crystal	space group	case	method	remark	result
TaMo₃S₄Se₄	No. 1	P substituting for Se (site 3 of 4), 1-in-8 replacement	HSE06+D3(BJ)	doubtful: it includes the strain energy of another functional's geometry	ΔE_sub 1.50 eV
HfSi₂C₃	No. 44	-	DFT-r2SCAN	-	theoretical largest Eg near the Fermi energy 0.738 eV; theoretical E_LUMO − E_HOMO 0.738 eV
RuCu4Au4	I4/mmm	-	PBEsol+DMFT	-	long-time d-shell moment in the paramagnet (maximum over sites) 0.653 Bohr magnetons; maximum instantaneous local moment of a d shell 1.592 Bohr magnetons; mass enhancement factor 1.359
potassium tetrafluoropalladate(II)	No. 123	neutral vacancy on the Pd sublattice, 28 atoms per supercell	DFT-HSE06	-	theoretical E_LUMO − E_HOMO 0.499 eV; net spin magnetic moment per cell 2 Bohr magnetons; maximum atom-resolved spin moment 0.412 Bohr magnetons